Computed values

Task: estimate the r2SCAN+rVV10 result for Hf3Se4 (P63/m).
Answer: shear modulus G 41 GPa and Young's modulus 103 GPa

Q: What does r²SCAN give for Ni4B3 (C2/c)?
A: The shear modulus G is 101 GPa and the Young's modulus is 265 GPa.

Q: What does r²SCAN give for Na2LiCl3 (P-3m1)?
A: The shear modulus G is 17 GPa and the Young's modulus is 44 GPa.

Task: estimate the r²SCAN result for RhIr2 (Immm).
Answer: shear modulus G 215 GPa and Young's modulus 535 GPa

Task: estimate the r²SCAN result for Ag20Au15Sn (Pmm2).
Answer: shear modulus G 27 GPa and Young's modulus 76 GPa

Task: estimate the r²SCAN result for TaNb4B6 (Amm2).
Answer: shear modulus G 218 GPa and Young's modulus 521 GPa

Task: estimate the r2SCAN+rVV10 result for NaBi5Ta4O18 (Cm).
Answer: shear modulus G 64 GPa and Young's modulus 152 GPa

Q: What does r2SCAN+D4 give for VS2Cl2 (P-1)?
A: The shear modulus G is 16 GPa and the Young's modulus is 39 GPa.

Q: What does r²SCAN give for Sc2MgN (P63/mmc)?
A: The shear modulus G is 39 GPa and the Young's modulus is 101 GPa.

Task: estimate the r²SCAN result for D023-ZrGa3.
Answer: shear modulus G 77 GPa and Young's modulus 187 GPa

Q: What does GGA-PBEsol give for Sr2Ag2Al (Fdd2)?
A: The shear modulus G is 16 GPa and the Young's modulus is 43 GPa.

Task: estimate the r²SCAN result for CoSb2O6 (P42/mnm).
Answer: shear modulus G 98 GPa and Young's modulus 252 GPa

Q: What does r²SCAN give for AuThN (P4/nmm)?
A: The shear modulus G is 21 GPa and the Young's modulus is 59 GPa.

Q: What does r2SCAN+rVV10 give for fcc Ni?
A: The shear modulus G is 113 GPa and the Young's modulus is 290 GPa.
Experimentally, it has a shear modulus of 79.3 GPa (cold drawn) and a Young's modulus of 210 GPa (fcc).

Q: What does r2SCAN+rVV10 give for TlPb3Se4 (Cmmm)?
A: The shear modulus G is 20 GPa and the Young's modulus is 53 GPa.

Task: estimate the r²SCAN result for LuSc(BO3)2 (R-3).
Answer: shear modulus G 77 GPa and Young's modulus 201 GPa

Q: What does r²SCAN give for La2Pd2Ge (C2/c)?
A: The shear modulus G is 26 GPa and the Young's modulus is 72 GPa.

Q: What does r2SCAN+rVV10 give for costibite (CoSbS)?
A: The shear modulus G is 88 GPa and the Young's modulus is 213 GPa.

Task: estimate the r²SCAN result for Sc2Se5O13 (P-1).
Answer: shear modulus G 24 GPa and Young's modulus 57 GPa

Task: estimate the r²SCAN result for Ca6Zn2O (P21/c).
Answer: shear modulus G 13 GPa and Young's modulus 34 GPa

Q: What does r²SCAN give for cubic CoO (Fm-3m)?
A: The shear modulus G is 69 GPa and the Young's modulus is 185 GPa.
In the lab, CoO (Fm-3m) shows a shear modulus of 70 GPa (cubic, 293 K, polycrystal average from single-crystal data) and a Young's modulus of 186 GPa (cubic, 293 K, polycrystal average from single-crystal data).

Q: What does r²SCAN give for Pt3GaB (R32)?
A: The shear modulus G is 35 GPa and the Young's modulus is 98 GPa.

Task: estimate the LDA result for CaZrN2 (R-3m).
Answer: shear modulus G 140 GPa and Young's modulus 337 GPa

Task: estimate the r²SCAN result for Gd12Ta3SbO28 (C2/m).
Answer: shear modulus G 83 GPa and Young's modulus 208 GPa

Task: estimate the r2SCAN+rVV10 result for Y5AuTe4 (I4/m).
Answer: shear modulus G 35 GPa and Young's modulus 89 GPa

Task: estimate the r²SCAN result for NiAuIn2 (Fm-3m).
Answer: shear modulus G 10 GPa and Young's modulus 30 GPa

Task: estimate the r2SCAN+rVV10 result for LiPbInO4 (P4322).
Answer: shear modulus G 51 GPa and Young's modulus 130 GPa

Task: estimate the r²SCAN result for La3ZnO6 (Cmc21).
Answer: shear modulus G 37 GPa and Young's modulus 99 GPa

Task: estimate the r²SCAN result for V6CoNi (Pm-3).
Answer: shear modulus G 110 GPa and Young's modulus 283 GPa

Q: What does r2SCAN+rVV10 give for Bi3B5O12 (Pnma)?
A: The shear modulus G is 37 GPa and the Young's modulus is 95 GPa.

Task: estimate the r2SCAN+rVV10 result for Sc5SbTe4 (R-3m).
Answer: shear modulus G 40 GPa and Young's modulus 101 GPa

Task: estimate the r²SCAN result for Ti4V7WO28 (R3).
Answer: shear modulus G 37 GPa and Young's modulus 93 GPa